First-principles data

With r2SCAN+rVV10, we obtain for ordered LiBaSb0.5P0.5 [P-6m2, hexagonal] an electrons per atom (filled shells, P 3p) of 4.9 and a band centre from the valence band top (filled shells, P 3p) of -1.36 eV.
Calculations on CuSb2Xe4F20 [I-4] with r2SCAN+U+rVV10 yield an electrons per atom (filled shells, Cu 3d) of 9.1, a band centre from the valence band top (filled shells, Cu 3d) of -2.60 eV, an electrons per atom (filled shells, Sb 5s) of 0.6, a band centre from the valence band top (filled shells, Sb 5s) of -7.36 eV, an electrons per atom (filled shells, Sb 5p) of 0.8 and a band centre from the valence band top (filled shells, Sb 5p) of -4.09 eV.
With DFT-r2SCAN, we obtain for wurtzite LiCl an electrons per atom (filled shells, Cl 3p) of 5.8 and a band centre from the valence band top (filled shells, Cl 3p) of -0.92 eV.
Calculations on YCoRuB2 [I-4m2, tetragonal] with DFT-r2SCAN yield an electrons per atom (filled shells, B 2p) of 2.5 and a band centre from the Fermi level (filled shells, B 2p) of -3.42 eV.
Calculations on Ti5Mn4Sn [P4/mmm, tetragonal] with DFT-r2SCAN yield an electrons per atom (filled shells, Sn 5p) of 3.1 and a band centre from the Fermi level (filled shells, Sn 5p) of -3.72 eV.
Calculations on HfCoSi [Pnma] with DFT-r2SCAN yield an electrons per atom (filled shells, Hf 5d) of 3.2, a band centre from the Fermi level (filled shells, Hf 5d) of -2.77 eV, an electrons per atom (filled shells, Co 3d) of 7.9, a band centre from the Fermi level (filled shells, Co 3d) of -2.11 eV, an electrons per atom (filled shells, Si 3p) of 3.1 and a band centre from the Fermi level (filled shells, Si 3p) of -3.67 eV.
Calculations on Hg(SeH)Br [Cm, monoclinic] with r2SCAN+rVV10 yield an electrons per atom (filled shells, Hg 5d) of 9.9, a band centre from the valence band top (filled shells, Hg 5d) of -6.31 eV, an electrons per atom (filled shells, H 1s) of 0.6, a band centre from the valence band top (filled shells, H 1s) of -4.80 eV, an electrons per atom (filled shells, Se 4p) of 4.6 and a band centre from the valence band top (filled shells, Se 4p) of -2.74 eV.
Calculations on BaSr2GeO [P4/mmm] with r2SCAN+rVV10 yield an electrons per atom (filled shells, Ba 5p) of 5.9, a band centre from the Fermi level (filled shells, Ba 5p) of -13.90 eV, an electrons per atom (filled shells, Ge 4s) of 1.7, a band centre from the Fermi level (filled shells, Ge 4s) of -7.46 eV, an electrons per atom (filled shells, Ge 4p) of 4.3 and a band centre from the Fermi level (filled shells, Ge 4p) of -1.32 eV.
Calculations on C10H12Cl2O4 [P21/c] with r2SCAN+rVV10 yield an electrons per atom (filled shells, Cl 3p) of 5.2 and a band centre from the valence band top (filled shells, Cl 3p) of -1.93 eV.
With r2SCAN+U, we obtain for Pb2CrF7 [P2_1/c, monoclinic] an electrons per atom (filled shells, Pb 6s) of 1.9, a band centre from the valence band top (filled shells, Pb 6s) of -5.19 eV, an electrons per atom (filled shells, Pb 6p) of 0.6, a band centre from the valence band top (filled shells, Pb 6p) of -4.26 eV, an electrons per atom (filled shells, Cr 3d) of 3.9 and a band centre from the valence band top (filled shells, Cr 3d) of -2.17 eV.
With DFT-r2SCAN, we obtain for RbSn [I4_1/acd, tetragonal] an electrons per atom (filled shells, Rb 4p) of 6.0, a band centre from the valence band top (filled shells, Rb 4p) of -12.47 eV, an electrons per atom (filled shells, Sn 5s) of 1.6, a band centre from the valence band top (filled shells, Sn 5s) of -6.17 eV, an electrons per atom (filled shells, Sn 5p) of 3.0 and a band centre from the valence band top (filled shells, Sn 5p) of -1.32 eV.
With DFT-r2SCAN, we obtain for Ti4WAl3 [P4/mmm, tetragonal] an electrons per atom (filled shells, Ti 3d) of 3.0, a band centre from the Fermi level (filled shells, Ti 3d) of -1.93 eV, an electrons per atom (filled shells, W 5d) of 5.2, a band centre from the Fermi level (filled shells, W 5d) of -2.12 eV, an electrons per atom (filled shells, Al 3p) of 2.5 and a band centre from the Fermi level (filled shells, Al 3p) of -3.14 eV.